Simulation summary

tetragonal Fe<sub>2</sub>Co<sub>4</sub>AlGaC<sub>2</sub> (I4/mmm) / mBEEF (remark: doubtful: it includes the strain energy of another functional's geometry) / ΔH<sub>mix</sub> relative to FeCo<sub>2</sub>AlC (P4/mmm) and FeCo<sub>2</sub>GaC (P4/mmm): 1.103 meV atom⁻¹